Simulation summary

| crystal | space group | system | functional | remark | result |
|---|---|---|---|---|---|
| SrLa4 | I4/mmm | Y substituting for Sr, 1 in 5 | hybrid DFT (HSE06) | - | electronic density of states near the Fermi level (within about 0.4 eV) 1.256 states/eV per atom |
| CuSiO3 (copper(II) metasilicate) | Pmma, orthorhombic | Ti_{Si} defect, dopant: Ti, 25% | PBEsol+DMFT | not the ground state | highest long-lived on-site d-electron moment in the paramagnetic (PM) phase 0.856 μB; maximum equal-time d-shell moment 0.939 μB |
| Pt7Ag5 | P2/m, monoclinic | neutral Ag_{Pt} defect (next to 5 Ag and 7 Pt), 24-atom supercell, Pt-rich conditions | DFT (PBEsol) | - | energy of formation -0.19 eV |
| TiMnTe4 | P-3m1, trigonal | - | HSEsol | - | maximum site-projected spin moment 3.947 μB |
| Ca2Pd6Ga | C2/m, monoclinic | Cu_{Pd} defect (11-fold site), 1 out of 24 | DFT (r2SCAN) | - | unit cell dimension a 9.652 Å; unit-cell edge length b 5.660 Å; unit-cell edge length c 6.104 Å; average nearest-neighbor distance at the doped site 2.506 Å; relative variation of the volume per atom -0.511 % |
| BaNiSe2O8 | R-3, rhombohedral | P_{O} defect (3-fold site), 1 out of 32 | hybrid DFT (HSE06) | doubtful: the cell isn't fully relaxed | theoretical widest DOS gap near the Fermi level EF 2.368 eV; theoretical energy gap between occupied and unoccupied states 2.368 eV; net spin magnetic moment per cell 7 μB; maximum site-projected spin moment 1.774 μB |
| Mo6PtNi | P4/mmm, tetragonal | Nb_{Mo} defect (next to 8 Mo and 4 Ni), 1 out of 24 | hybrid DFT (HSE06) | - | substitution energy E_sub -0.07 eV |
| Ti4Ag7Au | I4mm, tetragonal | - | AM05 | doubtful: it includes the strain energy of another functional's geometry | formation enthalpy -0.05 eV atom⁻¹ |
| FeCo4Ni8 | C2/m, monoclinic | (100) surface, 11.6-Å-thick slab | DFT (LDA) | doubtful: it includes the strain energy of another functional's geometry | E_surf 3.49 J m⁻² |
| MgMnRhPt | F-43m, cubic | - | MACE-MPA-0 (machine-learned potential) | - | formation enthalpy -0.52 eV atom⁻¹ |
| ordered SrMg0.5Zn0.5 | R3m, rhombohedral | - | GAM | doubtful: it relaxed to a cell whose proportions differ from the given one's by over 8% | electronic density of states near the Fermi level (within about 0.4 eV) 0.966 states/eV per atom |
| KAgRuCl6 | P312, trigonal | Se_{Cl} defect, dopant: Se, 5.56% | evGW0@r2SCAN | - | theoretical widest DOS gap near the Fermi level EF 1.214 eV; theoretical energy gap between occupied and unoccupied states 1.211 eV |
| Ir2In5 | - | (001) film, thickness t ≈ 11 Å | DFT (PBEsol) | - | electronic density of states near the Fermi level (within about 0.2 eV) 0.396 states/eV per atom |
| FeCoNiB3 | Cm, monoclinic | - | N12 | - | electronic density of states near the Fermi level (within about 0.4 eV) 0.498 states/eV per atom; spin polarisation near the Fermi level -6.39 %; maximum site-projected spin moment 0.831 μB |
| InGa2Al3P6 | P1, triclinic | Ge_{Ga} defect, 1 out of 6 | hybrid DFT (HSE06) | - | theoretical widest DOS gap near the Fermi level EF 2.024 eV; theoretical energy gap between occupied and unoccupied states 0.000 eV |
| PbPo (lead polonide) | Fm-3m, cubic | (110) surface, 11.6-Å-thick slab | r2SCAN+rVV10 | - | ionization potential 4.59 eV |
| Ta2NbWS8 | P3m1 | neutral W vacancy, 48-atom cell, from the pure elements | r2SCAN+rVV10 | - | energy of formation 6.16 eV |
| Ga6PAs2Sb3 | P1, triclinic | Sn_{Sb} defect (site 3 of 3), 1 out of 6 | DFT (PBEsol) | - | substitution energy E_sub 0.50 eV |
| ordered AlAs0.375Sb0.625 | Pm, monoclinic | neutral V_{Al} defect (site 4 of 6), relative to the pure elements, supercell of 64 atoms | optB86b-vdW | doubtful: it includes the strain energy of another functional's geometry | energy of formation 2.62 eV |
| Ti5In2Bi | I4/mmm | (100) surface, 4.2 Å film | r2SCAN+rVV10 | - | electronic density of states near the Fermi level (within about 0.2 eV) 1.010 states/eV per atom |
| VNi3Se4 | P-43m, cubic | - | DFT (r2SCAN) | - | unit cell dimension a 5.398 Å |
| Sc6ZrSe8 | I4/mmm | neutral Zr interstitial, 30-atom cell | SCAN | - | electronic density of states near the Fermi level (within about 0.4 eV) 0.486 states/eV per atom |
| HfNbSeTe3 | Pm, monoclinic | - | TASK | - | electronic density of states near the Fermi level (within about 0.4 eV) 0.441 states/eV per atom |
| CaPbMo2O8 | I-4 | - | DSH | - | theoretical electronic band gap 4.65 eV |